DFT results

compound, system, theory, remark, result
α-quartz SiO2(0001) with 9.7 geminal silanols per nm², "etch step (*O)2SiF2 + HCl(g) + H2O(g) → (*O)SiClF2 + *OH + H2O(g) (HCl breaking the Si-O back bond, with H2O as the proton's relay), 1.44 nm² cell", HSE06-D3(BJ)//r²SCAN+rVV10 with a ωB97M-V cluster correction, not checked against measurements; a better way to the gas may need less, desorption energy E_des of the volatile product 0.57 eV
F-covered Ru(0001) (8.9 F atoms per nm² on the terrace), "etch step *RuO + *F → RuOF(g) (the Ru is an adatom, and takes F from the terrace), 1.01 nm² cell", RPBE//r²SCAN+rVV10, not checked against measurements; a structure isn't fully relaxed; its electronic state is in doubt; the open-shell product is less sure, desorption energy of the volatile product 3.20 eV
"hydroxylated monoclinic HfO2(-111), with 2.3 terminal OH and 2.3 bridging OH per nm²", "reaction O-H* + Hf(NMe2)4 → O-Hf(NMe2)3* + HNMe2 (first ligand exchange), 1.31 nm² cell", RPBE//r²SCAN+rVV10, not checked against measurements; includes a rearrangement after desorption, desorption energy of the gas-phase product -1.37 eV
Si(111) with one H on each top Si atom, "etch step (*Si)SiCl3 + Cl(g) → *Si• + SiCl4(g) (Cl• breaking the last Si-Si back bond; once the site has reacted with 2 HCl), 1.15 nm² cell", HSE06-D3(BJ)//r²SCAN+rVV10, not checked against measurements; the path was followed in a higher electronic state, desorption energy of the volatile product 0.48 eV
"Ge(110), with one H on each top Ge atom", "etch step (*Ge)(*GeH)2GeH + HBr(g) → (*Ge)(*GeH)2GeBr + H2(g) (HBr replacing H), 1.36 nm² cell", rev-vdW-DF2//r²SCAN+rVV10, not checked against measurements; includes a rearrangement after desorption, desorption energy E_des of the volatile product -0.60 eV